electron-attachment-induced cleavage of vapor-phase MnCl(CO)₂ into neutral Mn(CO)₂ and the atomic chlorine anion
functional: ωB97M-V//ωB97X-D3(BJ)
remark: not checked against measurements
thermochemical threshold energy at 0 K: 0.93 eV

(112̄0) 180° domain wall in wurtzite Al₀.₇₀₈Sc₀.₂₉₂N, armchair 180° wall, one random site decoration, 240 sites
functional: r²SCAN on r²SCAN+rVV10 geometries
remark: not checked against measurements
wall energy: 225 mJ/m²
mean barrier for the wall to move one step, held flat: 179 mJ/m²

N2H4 adsorbed on Mo(110) precovered with 10.7 F per nm², 1.12 nm² cell
functional: optB88-vdW//rev-vdW-DF2
remark: the same calculation in rev-vdW-DF2 missed its lab check on clean surfaces; the layer has a lower arrangement that the search missed
adsorption energy (negative if bound): -2.18 eV
change in adsorption energy from the clean surface (positive if weaker): -0.47 eV

Ga-doped Ru(101̄0) (one substitutional Ga in the topmost layer)
functional: rev-vdW-DF2
remark: this method missed its lab check on pure metals
substitution energy (Ga taken from gaseous GaH3 minus 3/2 H2, Ru returned to solid Ru): -3.21 eV
segregation energy (from the like site 4.6 Å deep, negative if this site is favored): -1.74 eV

MoO₂I₂ + CH₃OH → MoO₂(CH₃O)I + HI protolysis transition state in the gas phase, S = 0 pathway
functional: ωB97X-D3(BJ)
magnitude of the imaginary frequency: 764 cm-1
total Hirshfeld charge on the first reactant's atoms: -0.04 e

hydroxylated α-Al₂O₃(0001) with 15.3 bridge-bonded OH per nm², after HCl adsorption of 2.9 per nm², removal of one surface atom as H2O(g), 1.37 nm² surface cell
functional: RPBE//r²SCAN+rVV10
remark: not checked against measurements; an upper bound
removal energy (at the easiest site found, with any ligands taken from the surface): 0.77 eV

amorphous In-Ga-O with In:Ga = 1:2, O atom (bonded to 1 In and 2 Ga; 3.82 Å from the defect) at interstitial H (charge +1; as a hydroxyl; nearest metals Ga at 2.4 Å, Ga at 2.4 Å, Ga at 2.7 Å, Ga at 2.8 Å and Ga at 3.0 Å)
functional: DFT (r2SCAN)
remark: such values missed their lab check; a learned potential made the glass; includes a lasting rearrangement of the glass; the sign means little, as η is near 1
quadrupole coupling C_Q of ¹⁷O: 4.68 MHz
field-gradient asymmetry η: 0.98

densified amorphous SiO2, one HCl molecule, at one cell's bottleneck, in a ring of 8 Si and 8 O atoms, centred 1.77 Å from the nearest atom of the undisturbed glass, closest contact H to O 1.71 Å
functional: rev-vdW-DF2 on r²SCAN+rVV10 geometries
remark: not checked against measurements; the glass is a bond-switching model; for the intact gas, which may also react with the glass
barrier to permeation (highest point of the easiest path through the glass, relative to the free gas): 2.17 eV
barrier to diffusion (highest point of the easiest path through the glass, relative to the lowest site): 2.34 eV

COH adsorbate on the Al/Rh-terminated RhAl(110) facet
functional: RPBE//rev-vdW-DF2
remark: the same calculation in rev-vdW-DF2 missed its lab check
formation energy (against CH4(g), H2O(g) and H2(g)): 2.42 eV

the gas-phase dissociative electron attachment e⁻ + InH3(CO) → InH2(CO)⁻ + H
functional: B2GP-PLYP-D3(BJ)//ωB97X-D3(BJ)
remark: not checked against measurements
thermochemical threshold energy at 0 K: 1.62 eV

clean Si(001)-2x1, reaction PH3(g) → PH2* + H* (dissociative adsorption; PH2 goes to the Si atom and H to the Sb atom) at the two atoms of one dimer (bare Si and bare Sb), 2.36 nm² surface cell
functional: r²SCAN+rVV10
remark: not checked against measurements
reaction energy (from the separated reactants to the product): -0.60 eV

gaseous CHF2Cl, name: chlorodifluoromethane
functional: ωB97M-V//ωB97X-D3(BJ)
remark: may be wrong, to judge by measurements
adiabatic ionization energy: 11.87 eV